Computed values

heavily germanium-doped GaN (P63mc, 2.78% of the nitrogen replaced, 1.2×10²¹ dopant atoms/cm³) (periodic neutral impurities, r2SCAN lattice of the undoped host, spin-orbit coupling neglected) was studied in HSE06 on r2SCAN geometries (remark: not checked against measurements), where its computed mean energy of the second-lowest minority-spin Ge p level in the gap (above the valence band edge) equals 2.01 eV, its computed bottom of the second-lowest minority-spin Ge p level in the gap (above the valence band edge) equals 1.93 eV, its computed top of the second-lowest minority-spin Ge p level in the gap (above the valence band edge) equals 2.14 eV, its filling of the second-lowest minority-spin Ge p level in the gap equals 20 % and its share on Ge of the second-lowest minority-spin Ge p level in the gap equals 31 %.